DFT results

Task: estimate the optB88-vdW//rev-vdW-DF2 result for HCHO(ads) → HCO(ads) + H(ads) on Mo(110) at an O precoverage of 10.7 nm⁻² (lateral cell area: 1.12 nm²) (remark: the same calculation in rev-vdW-DF2 missed its lab check on clean surfaces' barriers; the layer has a lower arrangement that the search missed; any barrier to entering the layer is left out).
Answer: energy of the transition state relative to the gas-phase reactant -1.06 eV

Task: estimate the RPBE//rev-vdW-DF2 result for the dissociation of BH2N(C(CH3)(NCH3))(CH3)* into BHN(C(CH3)(NCH3))(CH3)* and H* on Ru(10-11).
Answer: energy of the transition state relative to the gas-phase reactant -1.47 eV

Q: What does r2SCAN+rVV10//rev-vdW-DF2 give for the reaction Ir(CH2CHCHCH2)(Cp)* → Ir(cyclo[CCHCHCHCH])(CH2CHCHCH2)* + H* on Ir(111) precovered with 1.9 (Cp) per nm² (lateral cell area: 1.61 nm²) (remark: the same calculation in rev-vdW-DF2 missed its lab check on clean surfaces' barriers; the layer has a lower arrangement that the search missed; any barrier to entering the layer is left out)?
A: The energy of the transition state relative to the gas-phase reactant is -0.87 eV.

Q: What does r2SCAN+rVV10//rev-vdW-DF2 give for the conversion of one adsorbed H2O2 to 2 adsorbed OH species on the rhodium (111) surface precovered by CO at an areal density of 9.9 per nm² (lateral cell area: 1.01 nm²) (remark: the same calculation in rev-vdW-DF2 missed its lab check on clean surfaces' barriers; any barrier to entering the layer is left out; the slab's lower magnetic state isn't used)?
A: The energy of the transition state relative to the gas-phase reactant is -0.83 eV.